DFT results

PET-OMat-S (machine-learned potential) gives cubic GaN an E − EWZ of 2.85 meV atom⁻¹.
PET-OMAD-S (machine-learned potential) predicts that tetragonal Au2CuPS4 (I-4) has an enthalpy of formation of -0.10 eV/atom.
rMS-RPBEl gives TiSiC2 (P63mc) (-3% biaxial strain in the (10-10) plane) a computed smallest direct gap of 1.165 eV.
HISS predicts that rhombohedral Mg2Zn3S2Se3 (R3m) has a computed band gap of 3.25 eV.